Calculations on ZnAgTlF$_6$ in P-31c (T = 300 K) with DFT (r2SCAN) yield a lattice component of thermal conductivity (κ$_l$) of 0.94 W/(m·K), a lattice thermal conductivity without isotope scattering of 0.94 W/(m·K), a lattice thermal conductivity including grain-boundary scattering (100 nm grains) of 0.87 W/(m·K), a thermal diffusivity of the lattice of 0.38 mm²/s, a volumetric specific heat at constant volume of 2.48 MJ/(m³ K) and a heat-capacity-weighted anharmonic phonon linewidth as a percentage of frequency of 7.9.
Calculations on magnesium hydroxyfluoride in Pnma with DFT (r2SCAN) yield a wavenumber of the most intense infrared band of 401 1/cm, a highest infrared intensity among the vibrational modes of 280 km/mol, a total intensity of the IR-active modes of 1535 km/mol and a highest LO frequency of the IR-active modes of 3830 1/cm.
With r2SCAN+rVV10, we obtain for PrKSiS$_4$ in P2$_1$ an average on-site harmonic force constant for potassium of 25 N/m, an average on-site harmonic force constant for praseodymium of 130 N/m, an average on-site harmonic force constant for silicon of 325 N/m and an average on-site harmonic force constant for sulfur of 139 N/m.
With DFT (r2SCAN), we obtain for InBi$_2$YO$_6$ in P2$_1$/c (T = 600 K) a lattice component of thermal conductivity (κ$_l$) of 1.9 W/(m·K), a lattice thermal conductivity without isotope scattering of 1.9 W/(m·K), a lattice thermal conductivity including grain-boundary scattering (100 nm grains) of 1.7 W/(m·K), a thermal diffusivity of the lattice of 0.70 mm²/s, a volumetric specific heat at constant volume of 2.76 MJ/(m³ K) and a heat-capacity-weighted anharmonic phonon linewidth as a percentage of frequency of 6.7.